First-principles data

| formula | symmetry | case | functional | remark | result |
|---|---|---|---|---|---|
| a-InGaZnO4 (6.9 OH/nm²) | - | band of the bend of OH bonded to Hf and In (the higher in wavenumber of 2 such; one mode per cell) at the reacting site before the step O-H* + O-HfCl3* → (O)2HfCl2* + HCl (earlier: HfCl4 binds at O-H and loses Cl as HCl), 1.2 nm² supercell | rev-vdW-DF2 | such values missed their lab check in r2SCAN+rVV10; one small patch, and a learned potential made the glass | harmonic vibrational wavenumber ν̃ 1112 1/cm |
| monoclinic HfO2 | P21/c | Ca on Hf's site next to interstitial Cu, charge 0, spin 1/2, about C1 symmetry, nucleus: Ca with 7 O at 2.19 to 2.40 Å and 1 Cu at 2.52 Å, part of the defect, 2.52 Å from the atom with the most spin | PBEsol on HSE06 geometries | the isotropic part lacks core polarization | isotropic ⁴³Ca hyperfine coupling a 1.26 MHz; anisotropic ⁴³Ca hyperfine constant b (A∥ = a + 2b) -0.10 MHz |
| amorphous Ga-Zn oxide (Ga:Zn = 1:5) | - | Zn atom (bonded to 4 O; 3.51 Å from the defect) at an O vacancy (charge +2; the missing O was bonded to 1 Ga and 2 Zn; nearest metals Zn at 1.8 Å, Zn at 1.8 Å, Ga at 2.9 Å, Zn at 3.1 Å and Zn at 3.5 Å) | LAK on r2SCAN geometries | such values missed their lab check; a learned potential made the glass | C_Q (e²qQ/h) of ⁶⁷Zn -20.3 MHz |
| Si dangling bond back-bonded to two Si and one O near the HfSiO4/Si(001) interface | - | 0.7 Å into the Si from interface 1, the upper (001) face of Si against HfSiO4, total charge 0, reaction: among the atoms of Si• + HCl, a step that breaks O-Hf and O-H and forms Si-H and Si-Cl | LC-ωPBE | one path at one site in one model; a more direct path may be much lower; the start was held apart, and is no minimum; not checked against measurements | E_a,fwd 0.70 eV |